First-principles data

As measured, BeO (P63mc) has a zone-centre LO phonon of 1095 cm⁻¹ (wurtzite (bromellite), A1). Within PBE+D3, wurtzite BeO [P63mc] is found to have a highest Γ phonon frequency (with NAC) of 1090 cm⁻¹.
rock-salt LaS [Fm$\bar{3}$m] was studied in RPBE (remark: the same as without the splitting, since it is a metal in RPBE), where its highest Γ phonon frequency (with NAC) equals 241 cm⁻¹.
Experiment gives EuTe (phase not stated) a zone-centre LO phonon of 145 cm⁻¹ (1.8 K, resonant Raman scattering). Within PBE, rock-salt EuTe [Fm$\bar{3}$m] (remark: the same as without the splitting, since it is a metal in PBE) is found to have a highest Γ phonon frequency (with NAC) of 109 cm⁻¹.
Within rVV10, hcp Mg [P6$_{3}$/mmc] (remark: the same as without the splitting, since it has no polar mode) is found to have a highest Γ phonon frequency (with NAC) of 255 cm⁻¹.
In experiments on GaN (P63mc), the zone-centre LO phonon is 744 cm⁻¹ (wurtzite, single crystal, A1). Within r2SCAN+rVV10, wurtzite GaN is found to have a highest Γ phonon frequency (with NAC) of 745 cm⁻¹.
ZrS$_{3}$ [P2$_{1}$/m] was studied in B3LYP (remark: it relaxed far from the starting structure), where its highest Γ phonon frequency (with NAC) equals 536 cm⁻¹.
alpha-MoO$_{3}$ was studied in B3LYP (remark: it relaxed far from the starting structure), where its highest Γ phonon frequency (with NAC) equals 1074 cm⁻¹.
scheelite-type SrMoO$_{4}$ was studied in PBE+U, where its highest Γ phonon frequency (with NAC) equals 886 cm⁻¹.
In the lab, ZnS (F-43m) shows a zone-centre LO phonon of 352 cm⁻¹ (β). zinc-blende ZnS was studied in revPBE+D3, where its highest Γ phonon frequency (with NAC) equals 348 cm⁻¹ and its zone-centre longitudinal optic mode frequency equals 348 cm⁻¹.
When MgS (Fm-3m) is measured, the zone-centre LO phonon is 430 cm⁻¹ (NaCl type). Within r2SCANh, B1 MgS is found to have a highest Γ phonon frequency (with NAC) of 411 cm⁻¹ and a zone-centre longitudinal optic mode frequency of 411 cm⁻¹.
CoTiO$_{3}$ [R$\bar{3}$] was studied in HSE06+D3 (remark: D3 may have made this false), where its highest Γ phonon frequency (with NAC) equals 790 cm⁻¹.
Y-123 (Ba$_{2}$YCu$_{3}$O$_{7}$) was studied in PBEsol (remark: the same as without the splitting, since it is a metal in PBEsol), where its highest Γ phonon frequency (with NAC) equals 578 cm⁻¹.
Within r2SCANh, YVO4 [I41/amd] is found to have a highest Γ phonon frequency (with NAC) of 988 cm⁻¹.
Experimentally, YbTe (Fm-3m) has a zone-centre LO phonon of 145 cm⁻¹ (IR). Within optB88-vdW, rock-salt YbTe (remark: the same as without the splitting, since it is a metal in optB88-vdW) is found to have a highest Γ phonon frequency (with NAC) of 115 cm⁻¹.
In experiments on GaP (F-43m), the zone-centre LO phonon is 402 cm⁻¹ (300 K). Within r2SCAN+rVV10, zinc-blende GaP [F-43m] is found to have a highest Γ phonon frequency (with NAC) of 400 cm⁻¹ and a zone-centre longitudinal optic mode frequency of 400 cm⁻¹.
Within PBE+D3, zinc-blende MnS (remark: D3 may have made this false) is found to have a highest Γ phonon frequency (with NAC) of 339 cm⁻¹ and a zone-centre longitudinal optic mode frequency of 339 cm⁻¹.
Experimentally, ZnTe (F-43m) has a zone-centre LO phonon of 26 meV. ZnTe [F-43m] was studied in HSE06+D3, where its highest Γ phonon frequency (with NAC) equals 217 cm⁻¹ and its zone-centre longitudinal optic mode frequency equals 217 cm⁻¹.
Measurements on TlBr (Pm-3m) find a zone-centre LO phonon of 101 cm⁻¹ (infrared reflectivity oscillator fit). B2 TlBr was studied in BLYP, where its highest Γ phonon frequency (with NAC) equals 90.3 cm⁻¹ and its zone-centre longitudinal optic mode frequency equals 90.3 cm⁻¹.
1T-PtS$_{2}$ [P$\bar{3}$m1] was studied in BLYP (remark: it relaxed far from the starting structure), where its highest Γ phonon frequency (with NAC) equals 309 cm⁻¹.
Within LDA, normal spinel ZnFe$_{2}$O$_{4}$ (remark: the same as without the splitting, since it is a metal in LDA) is found to have a highest Γ phonon frequency (with NAC) of 711 cm⁻¹.
covellite CuS [P63/mmc] was studied in OFR2 (remark: the same as without the splitting, since it is a metal in OFR2), where its highest Γ phonon frequency (with NAC) equals 435 cm⁻¹.
Within revPBE+D3, calcite-type FeBO$_{3}$ (remark: D3 may have made this false) is found to have a highest Γ phonon frequency (with NAC) of 1261 cm⁻¹.
In experiments on RbI (Fm-3m), the zone-centre LO phonon is 104 cm⁻¹ (rock salt). Within r2SCANh, NaCl-type RbI is found to have a highest Γ phonon frequency (with NAC) of 101 cm⁻¹ and a zone-centre longitudinal optic mode frequency of 101 cm⁻¹.
YAG (Y$_{3}$Al$_{5}$O$_{12}$) was studied in revPBE+D3, where its highest Γ phonon frequency (with NAC) equals 852 cm⁻¹.
Within PBEsol, KEuGeS4 [P21] (remark: the same as without the splitting, since it is a metal in PBEsol) is found to have a highest Γ phonon frequency (with NAC) of 401 cm⁻¹.
Within BLYP, tellurantimony (Sb$_{2}$Te$_{3}$) (remark: it relaxed far from the starting structure) is found to have a highest Γ phonon frequency (with NAC) of 154 cm⁻¹.
Within r2SCAN+rVV10, PbFCl-type BiOBr is found to have a highest Γ phonon frequency (with NAC) of 527 cm⁻¹.
Within PBE0, corundum-type Mg$_{4}$Ta$_{2}$O$_{9}$ is found to have a highest Γ phonon frequency (with NAC) of 830 cm⁻¹.
double perovskite Ba$_{2}$MgWO$_{6}$ [Fm$\bar{3}$m] was studied in PBE+D3, where its highest Γ phonon frequency (with NAC) equals 795 cm⁻¹.
Experiment gives CdF2 (Fm-3m) a zone-centre LO phonon of 404 cm⁻¹ (fluorite, 298 K). fluorite CdF$_{2}$ was studied in r2SCANh, where its highest Γ phonon frequency (with NAC) equals 394 cm⁻¹ and its zone-centre longitudinal optic mode frequency equals 394 cm⁻¹.
Experiment gives CaF2 (Fm-3m) a zone-centre LO phonon of 473 cm⁻¹ (fluorite). CaF2 [Fm-3m] was studied in RPBE, where its highest Γ phonon frequency (with NAC) equals 430 cm⁻¹ and its zone-centre longitudinal optic mode frequency equals 430 cm⁻¹.
Within PBE, spinel ZnCo$_{2}$O$_{4}$ is found to have a highest Γ phonon frequency (with NAC) of 673 cm⁻¹.